Q: What does DFT-PBEsol give for a Ga dopant on a Sn site (GaSn) (site 1 of 3) in ordered Sn0.75Ge0.25O2 [P2, #3] (1 in 6)?
A: The lattice parameter along the a axis is 4.580 Å, the unit cell dimension b is 5.656 Å, the length of lattice vector c is 5.125 Å, the mean distance between the dopant and its 6 nearest neighbours is 2.012 Å and the atomic volume change ΔΩ/Ω0 is -1.741 %.

Task: estimate the DFT-PBEsol result for Mn2CaP2(11-20) surface [P-3m1, #164] (7.5 Å film).
Answer: average nearest-neighbor distance ⟨dNN⟩ 2.346 Å, height difference between the highest and lowest nuclei in the film 5.667 Å and minimum interatomic distance 2.223 Å

Task: estimate the rev-vdW-DF2 result for a Cu dopant on a Ni site (CuNi) in NiAs-type nickel monotelluride [P6_3/mmc, #194] (under +0.5% of biaxial strain in the (0001) plane, 1 in 16).
Answer: mean density of states in a window of roughly ±0.4 eV centred on EF 0.606 states/eV per atom

Q: What does DFT-PBEsol give for a film, in (100) orientation, of osmium diantimonide (about 9 Å thick, with Bi for the outermost Sb)?
A: The work function φ is 4.39 eV.